Simulation summary

1. RuNiSi4 [R-3m]: PET-OMat-S (machine-learned potential) formation energy -0.3 eV/atom
2. Cd4SeTe3 [I-42m]: GGA-PBE (remark: doubtful: it includes the strain energy of another functional's geometry) formation energy -0.5 eV/atom
3. RuNi2Al6 [P-3m1]: DFT-LDA density of states within about 0.2 eV of the Fermi level 0.488 states/eV per atom, shear modulus (Hill average) 49.43 GPa, Young's modulus (Hill average) 131.0 GPa, elastic constant C11 188.5 GPa, elastic constant C12 86.05 GPa, elastic constant C13 95.74 GPa
4. CdZnO2 [P3m1], uniaxial [0001] strain of -0.75%: GGA-PBEsol calculated band gap 0.0 eV